compound	symmetry	theory	formation energy [eV per atom]	experiment
ScHfAs2	I41/amd	DFT (r2SCAN)	-1.37	-
NiFe2Ti3(PO4)6	P1, No. 1	r2SCAN+U	-2.56	-
Ca5Pd6P6	Pmma, No. 51	DFT (r2SCAN)	-1.08	-
KTe2I8	C2/m, No. 12	r2SCAN+rVV10	-0.39	-
Rb3TiBr7	Cm, No. 8	r2SCAN+rVV10	-1.68	-
Ca5Rh2Au2	Cmce, No. 64	DFT (r2SCAN)	-0.54	-
ScMn3B2	P6/mmm	DFT (r2SCAN)	-0.36	-
PdAgZnIn	F-43m, No. 216	DFT (r2SCAN)	-0.27	-
Ba2InGa2Sb4	C2/m, No. 12	r2SCAN+rVV10	-0.65	-
KPd2Te3	R-3m, No. 166	r2SCAN+rVV10	-0.59	-
Mg8Pd2Bi	C2/m, No. 12	DFT (r2SCAN)	-0.34	-
Nb2PtSn	P4/mmm, No. 123	DFT (r2SCAN)	-0.41	-
C2H12Cl2N8O10Sr	P-1	r2SCAN+rVV10	-0.45	-
TbMgSn	I4/mmm, No. 139	DFT (r2SCAN)	-0.68	-
Hf3Pd4Al	P4/mmm, No. 123	DFT (r2SCAN)	-0.69	-
Ti5Ga3Al	P6_3/mcm, No. 193	DFT (r2SCAN)	-0.46	-
K2PuCl6	P-1, No. 2	r2SCAN+rVV10	-2.25	-
La4Ge2N	Cmce, No. 64	DFT (r2SCAN)	-1.04	-
C8H24N7Ta	C2/m, No. 12	r2SCAN+rVV10	-0.15	-
Sr2YCo2GaO7	Ima2, No. 46	r2SCAN+U	-2.52	-
V4O7F5	P1, No. 1	r2SCAN+U	-2.56	-
KOH·H2O	P2_1/c, No. 14	DFT (r2SCAN)	-1.30	KOH(H2O) (phase not stated): formation enthalpy = -1.298 eV/atom (298 K)
C6H4Cl2O2S	P2_1/c, No. 14	r2SCAN+rVV10	-0.19	-
FePt7Cu4	C2/m	DFT (r2SCAN)	-0.18	-
PaPt2Zn	R-3m	DFT (r2SCAN)	-0.93	-
Y2NiIr4Ge3	P-4m2, No. 115	DFT (r2SCAN)	-0.76	-
Ca2ScRh7P3	I-4m2	DFT (r2SCAN)	-0.97	-
RhPCl2	P3m1, No. 156	r2SCAN+rVV10	-0.98	-
ZnGeF6	Fm-3m	DFT (r2SCAN)	-2.62	-
ErPS	Pnma, No. 62	DFT (r2SCAN)	-1.80	-
NiGaAtO6	P-31c	r2SCAN+U	-0.91	-
SrRhAl4Si2	P4/mmm, No. 123	DFT (r2SCAN)	-0.58	-